Simulation summary

With r²SCAN+rVV10, we obtain for La6 S4 Sn1 in Cmcm a net spin moment of 0.10 μB/atom.
With r2SCAN, we obtain for Y2FeRh5B2 in P4/mbm a net spin moment of 0.46 μB/atom.
With r2SCAN, we obtain for Fe1 Ge4 Ni15 in P4/mmm a net spin moment of 0.33 μB/atom.
With r2SCAN, we obtain for Ca1 Ga2 Y2 in P4/mbm a net spin moment of 0.17 μB/atom.